orthorhombic CoCu in Cmmm, No. 65 by PBEsol → electronic DOS in a window of about ±0.2 eV centered on the Fermi energy 1.016 states/eV per atom, mean carrier speed at the Fermi energy 3.164 10⁵ m/s, near-EF spin polarization -67.01 %, largest on-site spin moment 1.604 μB
rhombohedral SrHfP2 in R-3m, No. 166, under an applied pressure of 0.5 GPa by PBEsol → unit-cell edge length a 3.843 angstrom, length of lattice vector c 20.39 angstrom, density 6.268 g cm⁻³, average distance from each atom to its closest neighbor 2.721 angstrom, distance from hafnium to the closest atom in its first coordination shell 2.639 angstrom, distance from Hf to its farthest first-shell neighbor 2.639 angstrom
tetragonal SrSnTi2Se6 in P4/mmm, No. 123 by revTPSS → calculated band-gap energy 0.00 eV
beta-quartz silicon dioxide, uniaxial [0001] strain of +1% by PBEsol (remark: doubtful) → directional harmonic mean hole mass ⟨1/mh*⟩⁻¹ 2.896 m₀
orthorhombic WGeSi in Cmcm, No. 63 by LDA (remark: doubtful) → electronic DOS in a window of about ±0.2 eV centered on the Fermi energy 0.153 states/eV per atom
tetragonal HfWO5 in I4mm, No. 107 by r2SCAN → effective mass of electrons 0.48 m₀
trigonal indium(III) arsenate in P3121, No. 152 by PBEsol → effective mass of electrons 0.37 m₀
Ta2CN in C2/m by vdW-DF-cx (remark: doubtful: it includes the strain energy of another functional's geometry) → enthalpy of formation -0.93 eV/atom